Computed values

According to r2SCAN+rVV10//rev-vdW-DF2, the reaction Ru(C2H5)Cp(CO)2* → Ru(cyclo[CCHCHCHCH])(C2H5)(CO)2* + H* on Ru(0001) precovered with 5.0 C2H5 per nm² (1.59 nm² cell) (remark: the same calculation in rev-vdW-DF2 missed its lab check on clean surfaces' barriers; the layer rearranges into a higher form than its reference, and a lower one may exist; the search may have missed a lower arrangement of the layer) has an E_a from the adsorbed reactant of 0.44 eV and an apparent activation barrier, referenced to the gas-phase reactant of -1.17 eV.
According to RPBE//rev-vdW-DF2, the splitting of Ru(CH3)F4* into RuF4* and CH3* on the RuAl(100) surface with aluminum as the outermost layer (remark: further bonds break past the saddle) has an E_a from the adsorbed reactant of 2.44 eV.
According to rev-vdW-DF2, dissociation of adsorbed MoI3 into MoI2* and I* on Si-terminated t-MoSi2(112) (tetragonal) (remark: this method missed its lab check) has an E_a from the adsorbed reactant of 0.01 eV.
According to r2SCAN+rVV10//rev-vdW-DF2, the reaction CHC* → C2* + H* on Mo(321) (remark: the same calculation in rev-vdW-DF2 missed its lab check) has an E_a from the adsorbed reactant of 0.73 eV.
According to RPBE//rev-vdW-DF2, the dissociation of adsorbed RhCl(CO)2 into adsorbed Rh(CO)2 and Cl on B-precovered Rh(111) (23.8 B atoms per nm²) (1.01 nm² cell) (remark: the surface itself rearranges; an adsorbed state may be short-lived; it may split as it lands; the layer has a lower arrangement that the search missed; the barrier may be too high, as the path starts above the reactants' lowest state; the saddle has no imaginary mode on a rigid slab; the layer rearranges into a lower form than its reference) has an E_a from the adsorbed reactant of 0.00 eV.
According to optB88-vdW//rev-vdW-DF2, SiH3F* → SiH2F* + H* on Ru/Si-terminated RuSi(110) with the CsCl structure (remark: the same calculation in rev-vdW-DF2 missed its lab check; it probably has a faster way to split) has an E_a from the adsorbed reactant of 0.37 eV and an apparent activation barrier, referenced to the gas-phase reactant of -1.11 eV.
According to r2SCAN+rVV10//rev-vdW-DF2, CH3CHO* → CH3CO* + H* on Al/Co-terminated CoAl(110) (remark: the same calculation in rev-vdW-DF2 missed its lab check; the slab's lower magnetic state isn't used) has an E_a from the adsorbed reactant of 0.02 eV and an apparent activation barrier, referenced to the gas-phase reactant of -1.85 eV.
According to RPBE//rev-vdW-DF2, the reaction AlH(CH3)2I* → Al(CH3)2I* + H* on Al-terminated γ-TiAl(110) (remark: an adsorbate has partly split; a reactant or product has no intact minimum) has an E_a from the adsorbed reactant of 0.00 eV.
According to RPBE//rev-vdW-DF2, the reaction B2* → 2 B* on Al-terminated θ-CuAl2(001) (remark: the saddle has no imaginary mode on a rigid slab; the surface itself rearranges; the barrier may be too low, as DFT didn't follow the whole path) has an E_a from the adsorbed reactant of 1.02 eV.
At the RPBE//rev-vdW-DF2 level, CH3CH* → CH3C* + H* on Ir(211) shows an E_a from the adsorbed reactant of 0.37 eV.
According to optB88-vdW//rev-vdW-DF2, the reaction CH2NH* → CHNH* + H* on Si/Ti-terminated C54-TiSi2(131) (axes a < b < c) (remark: the same calculation in rev-vdW-DF2 missed its lab check) has an E_a from the adsorbed reactant of 0.66 eV and an apparent activation barrier, referenced to the gas-phase reactant of -1.57 eV.
At the optB88-vdW//rev-vdW-DF2 level, the reaction W(CO)6* → W(CO)5* + CO* on W(110) (remark: the same calculation in rev-vdW-DF2 missed its lab check; the path may rise further; only an estimate, as no saddle converged) shows an E_a from the adsorbed reactant of 0.39 eV and an apparent activation barrier, referenced to the gas-phase reactant of -0.11 eV.
According to RPBE//rev-vdW-DF2, the reaction CN* → C* + N* on Al/Ni-terminated NiAl(110) precovered with 10.7 O per nm² (0.94 nm² cell) (remark: the surface itself rearranges) has an E_a from the adsorbed reactant of 2.34 eV, a transition-state energy relative to the separately adsorbed products of 2.12 eV and a change in transition-state energy from the clean surface, with both energies relative to the gas of 0.60 eV.
According to r2SCAN+rVV10//rev-vdW-DF2, CH4* → CH3* + H* on Ni(111) (remark: the same calculation in rev-vdW-DF2 missed its lab check) has an E_a from the adsorbed reactant of 0.84 eV and an apparent activation barrier, referenced to the gas-phase reactant of 0.68 eV.
At the rev-vdW-DF2 level, the reaction cyclo[CH2CH2CHCHCH]* → CpH* + H* on Al-terminated Al3Ta(110) (remark: this method missed its lab check) shows an E_a from the adsorbed reactant of 1.25 eV.
According to RPBE//rev-vdW-DF2, the reaction Mo(N(CH3)2)2(NH2)* → Mo(HN(CH3)2)(N(CH3)2)(NH)* on Mo/N-terminated β-Mo2N(001) has an E_a from the adsorbed reactant of 1.12 eV.